Computed values

CCSD(T)//ωB97X-D3(BJ) run on dissociative ionization of gaseous RhCl(OH) to RhCl⁺ + OH + 2e⁻ by electron impact (remark: not checked against measurements) finished: thermochemical threshold E_th(0 K) = 12.03 eV
r2SCAN-D4//ωB97X-D3(BJ) run on gas-phase dissociation TiCp(NH2)2 → TiCp(NH2) + NH2 (remark: not checked against measurements) finished: 0 K bond dissociation energy = 3.82 eV
ωB97M-V//ωB97X-D3(BJ) run on breakup of the free negative ion TiOCl⁻ into TiO⁻ and Cl fragments (remark: not checked against measurements) finished: dissociation energy (T = 0 K) = 4.91 eV
CCSD(T)//PBE0-D3(BJ) run on gas-phase reaction Hf(OMe)4 → HfH(OMe)3 + HCHO (remark: not checked against measurements) finished: ΔH(298 K) of reaction = 250.5 kJ mol⁻¹
B2GP-PLYP-D3(BJ)//ωB97X-D3(BJ) run on the gas-phase dissociative electron attachment e⁻ + AsH2(NHMe) → AsH(NHMe) + H⁻ (remark: not checked against measurements) finished: thermochemical threshold E_th(0 K) = 2.29 eV
optB88-vdW//rev-vdW-DF2 run on adlayer of CH on the Si-terminated (111) surface of C54 TiSi₂, 1.36 nm² of surface per periodic cell (remark: not checked against measurements) finished: average formation energy per adsorbate at a coverage of 0.7 nm⁻², relative to gas-phase CH₄ and H₂ = 1.12 eV, average formation energy per adsorbate at a coverage of 2.2 nm⁻², relative to gas-phase CH₄ and H₂ = 1.05 eV, average formation energy per adsorbate at a coverage of 4.4 nm⁻², relative to gas-phase CH₄ and H₂ = 1.01 eV
ωB97M-V/SMD//B3LYP-D4 run on bond-cleaving attack of water, assisted by ethylenediamine (en), on the Si–N bond of the Si3N4 cluster model Si(NHSiH₃)₂F-NHSiH₃ in the aqueous phase, explicit solvation by 3 further H2O, 1 mol dm⁻³ etchant, by an associative mechanism (remark: this method missed its lab check; in ωB97M-V/SMD it lies below a neighboring minimum, so is no barrier from that side) finished: free energy of the hydrogen-transfer transition state TS2 with respect to the isolated reactants at 25 °C = 25.9 kJ mol⁻¹
transition-state theory on optB88-vdW//r2SCAN+rVV10 run on buckled-dimer p(2×2) phase of the clean Si₀.₅Ge₀.₅ (100) face, BCl3 adsorbed, cell footprint 1.22 nm² (remark: not checked against measurements; one random arrangement of the alloy) finished: E_a(molecular desorption, 250 °C) in the Arrhenius rate law = 0.39 eV, common logarithm of k_des in s⁻¹ for the molecularly adsorbed species leaving intact at 150 °C = 10.7, common logarithm of k_des in s⁻¹ for the molecularly adsorbed species leaving intact at 250 °C = 11.6, common logarithm of k_des in s⁻¹ for the molecularly adsorbed species leaving intact at 350 °C = 12.2, common logarithm of k_des in s⁻¹ for the molecularly adsorbed species leaving intact at 450 °C = 12.6
DFT (r2SCAN) run on chlorine incorporated in place of oxygen in an amorphous In-Ga-O network (In-to-Ga ratio of 1 to 1), charge +1, as a chloride ion, with Cl bonded to Ga at 2.32 Å, Ga at 2.67 Å, Ga at 2.67 Å, In at 2.97 Å (remark: a learned potential made the glass) finished: highest harmonic frequency from a partial Hessian of the defect atoms only = 270 cm⁻¹, Bader charge of that Cl = -0.67 e
hybrid DFT (HSE06) run on α-quartz SiO₂, hydrogen at an interstitial site neighboring a silicon vacancy, charge -2, spin 1/2, about C1 symmetry, nucleus: O with 2 Si at 1.58 to 1.87 Å, 2.3 Å from the atom with the most spin finished: smallest-magnitude principal value of the ¹⁷O hyperfine tensor = -49.5 MHz, ¹⁷O A-tensor eigenvalue of intermediate magnitude = -49.6 MHz, largest-magnitude principal value of the ¹⁷O hyperfine tensor = -86.1 MHz, core correction A_1c to the ¹⁷O Fermi-contact hyperfine coupling = 8.94 MHz
r2SCAN-D4//PBE0-D3(BJ) run on gas-phase reaction SnCl3Br → SnCl3 + Br finished: bond dissociation energy at 298 K (as an enthalpy) = 288.1 kJ mol⁻¹
HSE06 on r2SCAN+rVV10 geometries run on antipolar orthorhombic (Pbca) ZrO2 with Al on 6.25% of the cation sites and compensating vacancies on 1.56% of the O sites, clamped to the polar phase's (111) plane at +3% biaxial strain, in its own lowest orientation, one quasi-random Zr30Al2O63 cell (remark: not checked against measurements) finished: energy difference ΔE w.r.t. the monoclinic (m) film = 76.8 meV per formula unit
ωB97X-D3(BJ) run on gas-phase reaction RuO4 + Si(OH)2(OSiH3)2 → RuO3(OSi(OH)(OSiH3)2)(OH), second reactant: a molecular model of a geminal silanol; surface modeled: silica finished: entropy of activation at 298 K with respect to the free reactants (singlet channel, 1 bar standard state) = -164.1 J/(mol K), vibrational zero-point component of Δ‡H on the singlet PES referenced to the separated reactants = -5.3 kJ mol⁻¹
DFT (r2SCAN) run on monoclinic ZrO₂, substitutional tellurium impurity at the oxygen site, O site surrounded by 4 Zr atoms averaging 2.21 Å away, m_tot(q = +6) = 0 μB, m_tot(q = +5) = 1 μB (remark: it has rearranged away from the named sites; one charge is never the lowest (negative U); an unsure charge correction; such values missed their lab check) finished: structural relaxation energy of the q = +6 state from the atomic positions of the q = +5 state = 1.38 eV, structural relaxation energy of the q = +5 state from the atomic positions of the q = +6 state = 2.02 eV
r2SCAN+rVV10 run on a-Si₃N₄ with an areal density of 4.3 per nm² for NH₂ and 4.3 per nm² for NH, reaction [C5H7O2]* + WF6 → F* + [C5H7O2]WF5 at a full inhibitor layer of acetylacetone (enol) (bound by Hacac + NH2* → C5H7O2* + NH3; 3.4 per nm²), less one molecule per cell,, cell footprint 1.16 nm² (remark: not checked against measurements; from a constrained structure, not a true saddle; its edge-sharing tetrahedra may be unusually reactive; one patch of a glass that a learned potential made; the slab has a lower form) finished: ΔE‡ relative to the separated reactants = 1.93 eV, energy barrier with respect to the adsorbed state = 2.41 eV
DFT-PBEsol run on RuAl in Pm3̄m, [001] step on the (110) surface, unreconstructed single-layer step, vicinal (430) surface, terrace width 14.7 Å, second most stable edge termination in PBEsol at mid-range chemical potentials, lowest-coordinated atom Ru (CN 8), deficit of 0.5 Al atoms per period relative to bulk and terraces (remark: the same calculation in r2SCAN+rVV10 missed its lab check; the unreconstructed terrace may be unstable against steps) finished: step formation energy per period at chemical potentials midway between the elemental limits = 1312 meV, E_step per unit length (μ midway between the pure-element limits) = 440.7 meV/Å, ledge energy per edge period in equilibrium with a pure ruthenium reservoir = 1005 meV, ledge energy per edge period in equilibrium with a pure aluminum reservoir = 1619 meV
LAK on r2SCAN geometries run on amorphous In-Zn mixed oxide with a molar In-to-Zn ratio of 2:1, In atom (bonded to 6 O at 2.11 to 2.27 Å), pristine, quenched model 1 (remark: such values missed their lab check, which had only other elements; a learned potential made the glass) finished: ¹¹⁵In C_Q = 189 MHz
DFT (r2SCAN) run on AuSn in P6₃/mmc, slip by 1/3[21̄1̄0] on the (011̄1) plane, slip between atomic layers separated by 1.30 Å (remark: not checked against measurements) finished: unstable SFE with both in-plane and out-of-plane relaxation = 349 mJ/m², u_max/u_slip on the γ-line, relaxed both normal to the plane and sideways = 0.35
RPBE-D3//r2SCAN+rVV10 run on MeNH2 adsorbed on bare Si(100), with buckled dimers (p(2×2)), intact molecule, surface coverage 0.85 nm^-2 (remark: the same calculation in r2SCAN+rVV10 missed its lab check) finished: ΔE_ads (negative means binding) = -1.56 eV
ωB97X-D3(BJ) run on gaseous Mo(iPrCp)⁻, septet, anion of: (isopropylcyclopentadienyl)molybdenum finished: Hirshfeld charge of the molybdenum atom = -0.39 e, Hirshfeld charge on the isopropylcyclopentadienyl ligand = -0.61 e, spin population (Hirshfeld) of the molybdenum atom = 5.51, Hirshfeld spin population on the isopropylcyclopentadienyl ligand = 0.49
LC-ωPBE-D3(BJ)/SMD//B3LYP-D4 with no outer waters run on aqueous conversion of [Ti(OH)3(H2O)3] (octahedral, doublet) to [Ti(OH)3(H2O)] (tetrahedral, doublet), mass-balanced with liquid-phase water (remark: not checked against measurements) finished: ΔG°(25 °C) = 10.3 kJ mol⁻¹
PBEsol on r2SCAN geometries run on Ir in Fm3̄m, chromium on an iridium site at a coherent twin boundary (CTB) on (111) (remark: not checked against measurements; this method finds another magnetic state) finished: segregation energy at the site closest to the fault plane (negative = bound) = -0.109 eV, ΔE_seg (most favorable site near the fault, negative = segregation favored) = -0.092 eV
DD-RSH-CAM run on Si₂CN₄ in Aea2, arsenic at an interstitial site (remark: a lower state may be missing; this method missed its lab check) finished: acceptor ionization energy (0/-) = 4.01 eV, (0/-) CTL below the CBM = 3.46 eV
PBE0-D3(BJ)//ωB97X-D3(BJ) run on gas-phase dissociation SnMe3(NEt2) → SnMe2(NEt2) + CH3 (remark: not checked against measurements) finished: 0 K bond dissociation energy = 2.71 eV
DFT (r2SCAN) run on amorphous In-Ga-Zn-O (In:Ga:Zn = 1:3:2), O atom (bonded to 2 Ga and 1 Zn at 1.86 to 1.98 Å) (the lower in coupling of 2 such), pristine, quenched model 4 (remark: such values missed their lab check; a learned potential made the glass) finished: nuclear quadrupole coupling constant C_Q of ¹⁷O = 3.69 MHz, η (EFG) = 0.69
DFT-PBEsol run on LuTe₃ in Cmcm, geometry optimized at the r²SCAN level, axis convention a < c < b (remark: without dispersion, so weakly bound layers or chains may lie too far apart) finished: ballistic-limit conductance per cross-sectional area, current crossing the (111) plane = 0.424 ×10¹⁵ S/m²
DFT (r2SCAN) run on a-InGaZnO₄ at a low density of 4.75 g/cm³, Zn atom (bonded to 4 O; 3.81 Å from the defect) at interstitial H (charge +1; as a hydroxyl; nearest metals Zn at 2.3 Å, Zn at 2.4 Å, In at 2.6 Å, Zn at 2.7 Å and Ga at 2.9 Å) (remark: such values missed their lab check; a learned potential made the glass; the sign means little, as η is near 1) finished: zinc-67 quadrupolar coupling C_Q = 27.2 MHz, η (EFG) = 0.95
DFT (r2SCAN) run on amorphous In-Ga-Zn-O (In:Ga:Zn = 4:2:3), O atom (bonded to 1 In, 1 Ga and 1 Zn; 2.63 Å from the defect) at an O vacancy holding one H (charge +1; as H on metal; the missing O was bonded to 3 In; nearest metals In at 2.0 Å, In at 2.2 Å, In at 2.2 Å, Ga at 3.0 Å and Zn at 3.1 Å) (remark: such values missed their lab check; a learned potential made the glass; the sign means little, as η is near 1) finished: nuclear quadrupole coupling constant C_Q of ¹⁷O = -5.38 MHz, η (EFG) = 1
ωB97M-V//r2SCAN+rVV10 run on HBr on amorphous Al₂O₃ (7.2 F per nm²), intact molecule, surface coverage 0.90 nm^-2 (remark: not checked against measurements; one small patch, and a learned potential made the glass; the surface is metastable, as it has a lower form; a bond of the surface opens) finished: ΔE_ads (negative means binding) = -0.56 eV
DFT (r2SCAN) run on sandwich of non-crystalline HfO₂ between TaN(001) slabs (oxygen content raised by 4.8 atoms per nm²), Hf atom (bonded to 7 O at 2.02 to 2.49 Å; 2.4 Å from the defect's centre; 3.0 Å into the amorphous HfO2 from the electrode's outer plane) at an O vacancy (2.0 Å into the amorphous HfO2 from the electrode's outer plane) in a stack (remark: one small model of the interface; the stack has a lower, rebuilt form; includes a wider rearrangement of the stack; atoms move off their sites; a lower structure may be missing) finished: Bader charge on Hf in the ground state = 2.72 e, electron accumulation on the atom upon its core ionization, counted over bands within approx. 1 eV of the Fermi level = 0.54
ωB97X-D3(BJ) run on transition state (TS) of HN(CH₃)₂(g) + cyclo[CH₂SiH₂CH₂SiH₂](g) → CH₃N(CH₃)SiH₂CH₂SiH₂CH₃(g), singlet path; second reactant: a molecular model of a carbosilane ring of two Si; surface modeled: a low-k organosilicate finished: imaginary frequency magnitude = 306 cm⁻¹, Hirshfeld group charge Q of the atoms originating from the first reactant = 0.35 e
HSE06 on r2SCAN+rVV10 geometries run on nonpolar orthorhombic Pbcn polymorph of HfO₂ at an Al cation fraction of 6.25% and a compensating O-vacancy site fraction of 1.56%, in-plane cell vectors of the polar phase's (001) plane scaled by -1% biaxial strain, own orientation of lowest energy, one special quasi-random Hf₃₀Al₂O₆₃ cell (remark: not checked against measurements) finished: energy relative to the polar orthorhombic Pca2_1 film = -18.8 meV per formula unit